1T''-NbTe2 | r2SCAN+rVV10 | ωp (E ∥ a) 1.19 eV | plasma frequency ωp along b 3.02 eV | unscreened plasma frequency along c 1.51 eV | maximum plasma frequency over all directions 3.02 eV
(10-11)-oriented Rh3Sn2Bi surface (P-62m) | r2SCAN | work function Φ 4.57 eV